formula & system & theory & remark & result \\
\hline
CH$_{3}$CH$_{2}$I* dissociation into CH$_{3}$CHI* + H* on the Ir(111) surface at an acac coverage of 3.1 nm⁻² & 1.61 nm² cell, acac: acetylacetonate & rev-vdW-DF2 & the layer has a lower arrangement that the search missed; the layer rearranges into a higher form than its reference, and a lower one may exist; the search may have missed a lower arrangement of the layer & stretched C-H bond length in the TS geometry (bond breaking) 1.32 angstrom; absolute value of the transition-state imaginary frequency, frozen slab 443 1/cm; total net Bader charge of the adsorbed species in the TS geometry 0.16 e; ΔZPE‡ (forward) -0.15 eV \\
CHCCHCC(ads) → CCCHCC(ads) + H(ads) on RuAl(110) with mixed Al/Ru termination & - & rev-vdW-DF2 & - & stretched C-H bond length in the TS geometry (bond breaking) 1.57 angstrom; absolute value of the transition-state imaginary frequency, frozen slab 907 1/cm; total net Bader charge of the adsorbed species in the TS geometry -2.40 e; ΔZPE‡ (forward) -0.15 eV \\
surface reaction HCHO* → HCO* + H* on aluminum-terminated D023-ZrAl$_{3}$(110) & - & rev-vdW-DF2 & - & stretched C-H bond length in the TS geometry (bond breaking) 1.83 angstrom; absolute value of the transition-state imaginary frequency, frozen slab 726 1/cm; total net Bader charge of the adsorbed species in the TS geometry -1.90 e; ΔZPE‡ (forward) -0.18 eV \\
the reaction Rh(EtCp)(cod)* + O* → Rh(cyclo[C(CHCH3)CHCHCHCH])(cod)* + OH* on Rh(111) precovered with 7.6 O per nm² & 1.57 nm² cell, cod: 1,5-cyclooctadiene & rev-vdW-DF2 & the layer has a lower arrangement that the search missed; the search may have missed a lower arrangement of the layer & stretched C-H bond length in the TS geometry (bond breaking) 1.41 angstrom; H-O separation at the saddle point for the nascent bond 1.21 angstrom; absolute value of the transition-state imaginary frequency, frozen slab 1393 1/cm; total net Bader charge of the adsorbed species in the TS geometry 0.11 e; ΔZPE‡ (forward) -0.18 eV \\
reaction Ti(CH3CH(CH3)O)2* → Ti(CH3CH(CH3)O)(CH3C(CH3)O)* + H* on Si/Ti-terminated Ti5Si3(0001) & - & rev-vdW-DF2 & the program warned about an electronic state & stretched C-H bond length in the TS geometry (bond breaking) 1.50 angstrom; absolute value of the transition-state imaginary frequency, frozen slab 948 1/cm; total net Bader charge of the adsorbed species in the TS geometry -0.32 e; ΔZPE‡ (forward) -0.18 eV \\
reaction (Cp)* → cyclo[CCHCHCHCH]* + H* on Ni-terminated δ-Ni2Si(100) (axes b < a < c) precovered with 15.3 Si per nm² & 1.05 nm² cell & rev-vdW-DF2 & the barrier may be too high, as the path starts above the reactants' lowest state & stretched C-H bond length in the TS geometry (bond breaking) 1.63 angstrom; absolute value of the transition-state imaginary frequency, frozen slab 1039 1/cm; total net Bader charge of the adsorbed species in the TS geometry -1.31 e; ΔZPE‡ (forward) -0.21 eV \\
the reaction chd* → cyclo[CH2CHCHCHCHCH]* + H* on Ru(0001) precovered with 1.3 cod per nm² & 1.59 nm² cell, chd: 1,3-cyclohexadiene, cod: 1,5-cyclooctadiene & rev-vdW-DF2 & - & stretched C-H bond length in the TS geometry (bond breaking) 1.36 angstrom; absolute value of the transition-state imaginary frequency, frozen slab 422 1/cm; total net Bader charge of the adsorbed species in the TS geometry -0.47 e; ΔZPE‡ (forward) -0.12 eV \\
CH$_{3}$N(CH$_{2}$)CH$_{2}$CH$_{2}$N(ads) → CH$_{2}$N(CH$_{2}$)CH$_{2}$CH$_{2}$N(ads) + H(ads) on CoSi$_{2}$(110) with mixed Co/Si termination & - & rev-vdW-DF2 & - & stretched C-H bond length in the TS geometry (bond breaking) 1.55 angstrom; absolute value of the transition-state imaginary frequency, frozen slab 962 1/cm; total net Bader charge of the adsorbed species in the TS geometry -2.40 e; ΔZPE‡ (forward) -0.17 eV \\
the reaction MoCp(CO)2(NO)* → Mo(cyclo[CCHCHCHCH])(CO)2(NO)* + H* on Mo(321) precovered with 6.6 CO per nm² & 1.67 nm² cell & rev-vdW-DF2 & - & stretched C-H bond length in the TS geometry (bond breaking) 1.70 angstrom; absolute value of the transition-state imaginary frequency, frozen slab 728 1/cm; total net Bader charge of the adsorbed species in the TS geometry -3.46 e; ΔZPE‡ (forward) -0.16 eV \\
reaction Cu(P(CH3)3)(Cp)* → Cu(cyclo[CCHCHCHCH])(P(CH3)3)* + H* on Cu(111) & - & rev-vdW-DF2 & - & stretched C-H bond length in the TS geometry (bond breaking) 1.77 angstrom; absolute value of the transition-state imaginary frequency, frozen slab 1024 1/cm; total net Bader charge of the adsorbed species in the TS geometry -0.18 e; ΔZPE‡ (forward) -0.16 eV \\
the reaction CH3CCH3* → CH3CCH2* + H* on Al-terminated Ni2Al3(10-11) & - & rev-vdW-DF2 & - & stretched C-H bond length in the TS geometry (bond breaking) 1.75 angstrom; absolute value of the transition-state imaginary frequency, frozen slab 733 1/cm; total net Bader charge of the adsorbed species in the TS geometry -1.54 e; ΔZPE‡ (forward) -0.16 eV \\
CH$_{2}$C* → CHC* + H* on the Sc/Si-terminated ScSi(010) surface (lattice constants c < a < b) & - & rev-vdW-DF2 & - & stretched C-H bond length in the TS geometry (bond breaking) 1.83 angstrom; absolute value of the transition-state imaginary frequency, frozen slab 686 1/cm; total net Bader charge of the adsorbed species in the TS geometry -2.25 e; ΔZPE‡ (forward) -0.14 eV \\
surface reaction CHCHCCHCH$_{2}$CHC(ads) + O(ads) → CCHCH$_{2}$CHCCHC(ads) + OH(ads) on Pt(111) & - & rev-vdW-DF2 & - & stretched C-H bond length in the TS geometry (bond breaking) 1.42 angstrom; H-O separation at the saddle point for the nascent bond 1.29 angstrom; absolute value of the transition-state imaginary frequency, frozen slab 1693 1/cm; total net Bader charge of the adsorbed species in the TS geometry -0.87 e; ΔZPE‡ (forward) -0.16 eV \\